Ni2Al3 intermetallic (P-3m1, trigonal), randomly distributed Cl_Ni substitutional defects, defect-to-lattice-site ratio 6.0:100, corresponding to 15% of the nickel positions | DFT (PBEsol) (remark: the lattice partly rebuilt itself on relaxing) | root-mean-square displacement of atoms from their ideal lattice positions: 0.38 Å | largest principal strain against the perfect crystal at equal volume, in any cell, uncertain by up to 2 points: 2.6 %
NiSi (Pnma), randomly placed Nb atoms on Ni sites, 6.2 per 100 lattice sites, or 12% of the Ni sites | DFT (PBEsol) (remark: a cell changed shape, which a film might not allow; not fully relaxed) | root-mean-square displacement of atoms from their ideal lattice positions: 0.21 Å | largest principal strain against the perfect crystal at equal volume, in any cell, uncertain by up to 2 points: 4.9 %
NiAl (Pm-3m), randomly placed Ge atoms on Al sites, 11.8 per 100 lattice sites, or 24% of the Al sites | DFT (PBEsol) | root-mean-square displacement of atoms from their ideal lattice positions: 0.05 Å | largest principal strain against the perfect crystal at equal volume, in any cell, uncertain by up to 2 points: 0.4 %
Cu2Al3 intermetallic (P-3m1, trigonal), vacancies created by randomly removing Al atoms, defect-to-lattice-site ratio 6.0:100, corresponding to 10% of the aluminum positions | DFT (PBEsol) | root-mean-square displacement of atoms from their ideal lattice positions: 0.16 Å | largest principal strain against the perfect crystal at equal volume, in any cell, uncertain by up to 2 points: 0.8 %